Computed values

rhombohedral Bi$_3$SbSeTe$_5$ (space group R3m), (0001) in-plane biaxial strain of +3%, no out-of-plane cell relaxation
functional: HSE06+D3
theoretical minimum vertical band gap: 0.763 eV
energy difference ΔE with respect to the unstrained lattice: 15.80 meV atom⁻¹
mean in-plane stress σ$_∥$ (positive = tensile): 2.420 GPa

rhombohedral Cd$_4$Hg$_3$S$_2$Se$_5$ (space group R3m)
functional: BEEF-vdW
electronic density of states near the Fermi level (within about 0.4 eV): 0.382 states/eV per atom

perovskite-type Mn$_4$C
functional: DFT-r2SCAN
remark: doubtful
frequency of the lowest Γ-point optical mode (negative values denote imaginary frequencies): 107.5 cm^-1

TlIF6 (space group R-3m)
functional: DFT-PBEsol
unit-cell parameter a: 5.699 Å
unit cell dimension c: 16.04 Å
mass density: 4.917 g/cm³
mean NN distance: 2.154 Å

trigonal Ca$_2$ZnO$_3$ (space group P$\bar{3}$m1)
functional: rigid-ion Morse (force field)
remark: without LO-TO splitting
highest Γ-point phonon frequency: 634 cm^-1

hexagonal SrAuAs (space group P6$_3$/mmc), lattice parameters set to SrAuP values
functional: vdW-DF3-opt2
C44: 35.55 GPa
Poisson's ratio from the Hill-averaged bulk and shear moduli: 0.289
longitudinal sound velocity v$_l$ (polycrystalline): 4.060 km s⁻¹
speed of sound (shear waves, polycrystal): 2.210 km s⁻¹
Debye temperature (elastic): 258.5 K

cubic CaLi$_2$Ga (space group Fm$\bar{3}$m)
functional: optB86b-vdW
cell volume per atom: 19.6 Å3/atom

L12 Fe$_3$Ga
functional: DFT (LDA)
magnetic moment per atom: 1.66 Bohr magnetons per atom